Within DFT-r2SCAN, an In atom (bonded to 5 O; 2.76 Å from the defect) at interstitial H (charge +1; as a hydroxyl; nearest metals Zn at 2.3 Å, Zn at 2.5 Å, In at 2.5 Å, In at 2.6 Å and In at 2.8 Å) in amorphous InGaZnO4 (remark: not checked against measurements; a learned potential made the glass; without the cell's charged background, about 0.2 eV higher per unit of positive charge; with the core hole its sign may differ) is found to have an initial-state In 1s binding-energy shift (relative to its element's mean in the defect-free film) of 0.24 eV and an initial-state In 1s binding-energy shift (relative to the same atom without the defect) of 0.17 eV.